{"formula": "layered hexagonal ZnO, held flat, with Ge substituted on 4.17% of cation sites and 4.17% of cation sites left vacant for charge compensation", "case": "σ = 0, single SQS configuration, Zn44Ge2O48", "xc": "HSE06 on r²SCAN+rVV10 geometries", "remark": "not checked against measurements", "VBM position with the wurtzite VBM as zero, anion-aligned [eV]": -0.20, "CBM offset from the wurtzite phase with alignment at the anions [eV]": 0.02}
{"formula": "B1-phase ZnO with Mn occupying 8.33% of cation sites", "case": "σ = 0, single SQS configuration, Zn44Mn4O48", "xc": "HSE06 on r²SCAN+rVV10 geometries", "remark": "not checked against measurements", "VBM position with the wurtzite VBM as zero, anion-aligned [eV]": 0.29, "CBM offset from the wurtzite phase with alignment at the anions [eV]": 0.27}
{"formula": "layered hexagonal (held flat) ZnO with S on 8.33% of the anion sites", "case": "stress-free, Zn48O44S4 cell", "xc": "HSE06 on r²SCAN+rVV10 geometries", "remark": "not checked against measurements", "VBM position with the wurtzite VBM as zero, anion-aligned [eV]": 0.04, "CBM offset from the wurtzite phase with alignment at the anions [eV]": 0.02}
{"formula": "B3-type GaN with cation-site occupancies of 8.33% Be and 8.33% Ti", "case": "σ = 0, single SQS configuration, Ga40Be4Ti4N48", "xc": "HSE06 on r²SCAN+rVV10 geometries", "remark": "not checked against measurements", "VBM position with the wurtzite VBM as zero, anion-aligned [eV]": -0.19, "CBM offset from the wurtzite phase with alignment at the anions [eV]": 0.23}